First-principles data

## HfO2 [Pca21], C on O's site, in its lowest form at each charge
hybrid DFT (HSE06) results
remark: the supercell may bias an open shell's anisotropy; a charge isn't stable at this strain; not checked against measurements
ΔE^f (q = -1, E$_F$ = E$_v$, hydrostatic, ΔV/V$_0$ = +1.5%): -103 meV
ΔE$_{form}$ (+2% biaxial strain, (001) plane, q = -1, E$_F$ at VBM): -316 meV

## aluminium nitride, C at the Al position, lowest-energy configuration for each charge state
hybrid DFT (HSE06) results
remark: not checked against measurements
change in defect formation energy at +1.5% volumetric strain under hydrostatic deformation, charge state 0: 122 meV
E$_{form}$(ε$_{biax}$ = +2%) − E$_{form}$(ε$_{biax}$ = 0), (001) plane, q = 0: 85 meV
ΔE$_{form}$ (-1% strain, uniaxial stress ∥ [100], q = 0, most stable orientation): -113 meV
ΔE$_{form}$ (+1% strain, uniaxial stress ∥ [100], q = 0, most stable orientation): -26 meV